Computed values

formula  space group  functional  theoretical band gap [eV]
tetragonal Pd2VW3  P4mm  HSE06  0.0
hexagonal Fe2Mg  P6_3/mmc  WC  0.0